tetragonal Mg2RhPt3Si4 (space group P-4m2, No. 115) / r²SCAN / Fermi-level density of states: 0.32 per eV per atom
Zr2CoCu (space group Fm-3m) / r²SCAN / Fermi-level density of states: 0.64 per eV per atom